Simulation summary

Ge2CO2 (I-4m2), -2.4% biaxial strain in the (001) plane / PBE+D2 / average high-frequency dielectric constant 4.734
ZrHfMg2O6 (P4/mmm) / PBEsol (remark: doubtful) / average high-frequency dielectric constant 5.109 / orientationally averaged refractive index in the long-wavelength limit 2.260
GeSnO4 (Cmmm) / PBE (remark: doubtful) / average high-frequency dielectric constant 4.915 / orientationally averaged refractive index in the long-wavelength limit 2.217
Ca2AsCl (P3m1) / LDA / average high-frequency dielectric constant 5.261
tetragonal hafnium dioxide / PBE / average high-frequency dielectric constant 5.024 [experimental value: HfO2 (phase not stated): electronic permittivity 4 (from refractive index squared)]
Li4PCl (R-3m), -4.5% biaxial strain in the (0001) plane, other dimensions held / PBEsol (remark: doubtful) / average high-frequency dielectric constant 5.135 / orientationally averaged refractive index in the long-wavelength limit 2.266
rocksalt caesium fluoride / LDA / average high-frequency dielectric constant 2.534 / orientationally averaged refractive index in the long-wavelength limit 1.592 / optical birefringence (extraordinary minus ordinary) 0.000 [experimental value: electronic permittivity 2.16, refractive index 1.48 (at 390 nm)]
rock-salt CsCl (Fm-3m) / PBEsol / average high-frequency dielectric constant 2.500 [experimental value: CsCl (Pm-3m): electronic permittivity 2.67]
wurtzite cadmium(II) sulfide (P6_3mc), +1.6% biaxial strain in the (0001) plane, other dimensions held / PBE (remark: doubtful) / average high-frequency dielectric constant 6.199 / orientationally averaged refractive index in the long-wavelength limit 2.490 [experimental value: unstrained CdS (greenockite, P63mc): refractive index 2.5; unstrained CdS (wurtzite, P63mc): electronic permittivity 5.4]
MgZnTe2 (P3m1) / PBE (remark: doubtful) / average high-frequency dielectric constant 7.113 / orientationally averaged refractive index in the long-wavelength limit 2.667
In2Te5 (I4/m), +0.75% uniaxial strain along [001] / PBEsol (remark: doubtful) / average high-frequency dielectric constant 16.16 / orientationally averaged refractive index in the long-wavelength limit 4.020
Ca2SrF6 (I4/mmm), +2% biaxial strain in the (001) plane / PBEsol / average high-frequency dielectric constant 2.256 / orientationally averaged refractive index in the long-wavelength limit 1.502 / optical birefringence (extraordinary minus ordinary) -0.009